Calculated properties

Calculations on the removal of one surface atom as Ni(g) on otherwise bare NiSi(010) slab (Pnma, with b the smallest lattice parameter) carrying 10.6 Br adatoms per nm² (surface unit cell of 1.13 nm²) with r²SCAN+rVV10 (remark: not checked against measurements; a rebuilt layer, which a real surface needn't reach; an upper bound; the starting surface has a lower form) yield a removal energy (at the easiest site found, with any ligands taken from the surface) of 5.55 eV.

With r2SCAN meta-GGA, we obtain for an O atom (bonded to 1 In, 2 Ga and 1 Zn at 1.85 to 2.29 Å) in amorphous indium gallium zinc oxide with an atomic ratio of In:Ga:Zn = 2:3:1 (sample 2, generated by quenching, no defect introduced) (remark: such values missed their lab check; a learned potential made the glass) a quadrupole coupling C_Q of ¹⁷O of -2.41 MHz and a field-gradient asymmetry η of 0.63.

With transition-state theory on r²SCAN+rVV10, we obtain for HfCl4 adsorbed on a full inhibitor layer of 1,3-dimethylimidazol-2-ylidene (bound by IMe → C5H7N2* + ½ H2; 3.8 per nm²), less one molecule per cell, on clean Ru(0001) (1.57 nm² surface unit cell, gas-phase pressure of 10 Pa) (remark: not checked against measurements; with estimated vibrations) a log10 of the equilibrium fractional coverage by the intact molecule, ignoring reactions (250 °C) of 0.0.

With harmonic transition-state theory on r²SCAN+rVV10//rev-vdW-DF2, we obtain for the reaction Mo((CH3)3CNH)((CH3)3CN)(NH)* → Mo((CH3)3CN)(NH)* + (CH3)3CNH* on Mo/N-terminated β-Mo2N(001) (remark: the same calculation in rev-vdW-DF2 missed its lab check on barriers; the program warned about an electronic state) a log10 of the forward rate constant in s⁻¹ (200 °C) of 7.6, a log10 of the forward rate constant in s⁻¹ (300 °C) of 8.5, a log10 of the forward rate constant in s⁻¹ (400 °C) of 9.1 and a log10 of the backward rate constant in s⁻¹ (300 °C, per site at unit coverages) of 7.8.

With r²SCAN+rVV10, we obtain for wurtzite AlN alloyed with Gd at 33.3% of the cation sites ((0001) film, biaxial strain ε = +3%, one quasi-random cation arrangement in an Al32Gd16N48 cell) (remark: not checked against measurements) a static permittivity perpendicular to c (at fixed strain) of 11.62 and a static permittivity along c (at fixed strain) of 15.15.

With r²SCAN+rVV10, we obtain for a ferroelectric o-phase (Pca21) ZrO2 (001) layer between two grounded W (110) contacts (4 cation planes thick, bcc W strained to fit the film, abrupt single-domain model, polarization counted from cubic fluorite, at the interface that the polarization points away from) (remark: not checked against measurements) an areal density of contacts from the film's O to the electrode's W of 17.5 per nm², a shortest length of contacts from the film's O to the electrode's W of 2.03 Å, a mean length of contacts from the film's O to the electrode's W of 2.16 Å, an areal density of contacts from the film's Zr to the electrode's W of 28.8 per nm², a shortest length of contacts from the film's Zr to the electrode's W of 2.99 Å and a mean length of contacts from the film's Zr to the electrode's W of 3.47 Å.

With transition-state theory on optB88-vdW//r²SCAN+rVV10, we obtain for the reaction Si-H* + HfCl4 → Si-Cl* + HfHCl3 on hydrogen-passivated Si0.5Ge0.5(100)-(2×1) surface with a single H on every dimer atom (1.22 nm² surface unit cell, gas-phase pressure of 10 Pa) (remark: r2SCAN+rVV10 missed its lab check on sticking probabilities; one random arrangement of the alloy) a log10 of the net rate per site in s⁻¹, ignoring competing reactions (150 °C) of -7.9, a log10 of the net rate per site in s⁻¹, ignoring competing reactions (250 °C) of -6.2, a log10 of the net rate per site in s⁻¹, ignoring competing reactions (350 °C) of -5.2 and a log10 of the net rate per site in s⁻¹, ignoring competing reactions (450 °C) of -4.5.

Calculations on orthorhombic HfO2 (space group Pbca, antipolar) (coherent with the (011) plane of the polar phase at +3% biaxial strain, in its own most stable orientation) with r²SCAN+rVV10 yield a volume per cation site of 34.14 Å³ and a mean in-plane stress (positive if tensile) of 13.1 GPa.